Computed values

## Ca3Sn2O7 [Cmc21]
TASK results
calculated excess of the least direct gap over the band gap in TASK: 0.01 eV

## Ge5 Sc1 V5 [C2/m, no. 12], gap: HSE06, wavelength: 365, period: 100, width: 30, height: 150
an index that was given by hand results
remark: with an index that was given by hand
wire-grid extinction ratio at 365 nm: 29.8 dB
wire-grid transmittance at 365 nm: 67 %
film's refractive index n at 365 nm: 2.25
film's extinction coefficient k at 365 nm: 3.01